Computed values

Calculations on Cs2HgSn (P-62m) with r2SCAN+rVV10 yield an E_form of -0.24 eV/atom.

With DFT-PBE, we obtain for CuCsS (Pnma, No. 62) an E_form of -0.78 eV/atom.

Calculations on OsScSr2O6 (P2_1/m, No. 11) with DFT (r2SCAN) yield an E_form of -2.75 eV/atom.

With r2SCAN+rVV10, we obtain for Sn2InKS6 (C2/m, No. 12) an E_form of -0.80 eV/atom.

With DFT-PBE, we obtain for BaCsBr2Cl (Pnma, No. 62) an E_form of -2.18 eV/atom.

With r2SCAN+rVV10, we obtain for InBiBa2Se5 (Cmc2_1, No. 36) an E_form of -1.45 eV/atom.

With r2SCAN+D4, we obtain for vanadyl dibromide (VOBr2) (Imm2, No. 44) an E_form of -1.65 eV/atom.

Calculations on Cs3SbSe3 (P2_13, No. 198) with r2SCAN+rVV10 yield an E_form of -1.16 eV/atom.

With r2SCAN+U, we obtain for Cr2VMoO8 (Cm) an E_form of -2.23 eV/atom.

Calculations on CoLiBO3 (Cc, No. 9) with DFT (r2SCAN) yield an E_form of -2.06 eV/atom.

Calculations on Cu2O5Se (P-1, No. 2) with DFT (r2SCAN) yield an E_form of -0.69 eV/atom.

Calculations on CrInF6 (Imma, No. 74) with r2SCAN+U yield an E_form of -2.91 eV/atom.

With hybrid DFT (HSE06), we obtain for lithium fluoroborate (LiBF4) (I4_1/amd, No. 141) an E_form of -3.06 eV/atom. Experimentally, LiBF4 (P3121) has a formation enthalpy of -1838.4 kJ/mol (298 K).

With r2SCAN+rVV10, we obtain for PF3·H2O (P2_1, No. 4) an E_form of -1.88 eV/atom.

Calculations on Ba3P14 (C2, No. 5) with r2SCAN+rVV10 yield an E_form of -0.54 eV/atom.

Calculations on Fe2Na8O7 (R-3, No. 148) with DFT (r2SCAN) yield an E_form of -1.49 eV/atom.

With r2SCAN+rVV10, we obtain for ScTeI (P3m1, No. 156) an E_form of -1.41 eV/atom.

With DFT-PBE, we obtain for wurtzite-stannite SnHgAg2S4 an E_form of -0.24 eV/atom.

Calculations on TaPaBaO6 (F-43m, No. 216) with DFT (r2SCAN) yield an E_form of -3.44 eV/atom.

With r2SCAN+rVV10, we obtain for PbNa2S2 (Pbcn, No. 60) an E_form of -0.95 eV/atom.

Calculations on Pd2PrO4 (I4_1/a, No. 88) with DFT-PBE yield an E_form of -1.53 eV/atom.

Calculations on disilyl telluride (Si2H6Te) (P-1, No. 2) with r2SCAN+rVV10 yield an E_form of -0.01 eV/atom.

With DFT-PBEsol, we obtain for indium(III) hydroxide (In(OH)3) (Cc, No. 9) an E_form of -1.30 eV/atom. As measured, In(OH)3 (Im-3) has a formation enthalpy of -895 kJ/mol (298 K).

Calculations on In2AuEu (Cmcm, No. 63) with DFT-PBE yield an E_form of -0.56 eV/atom.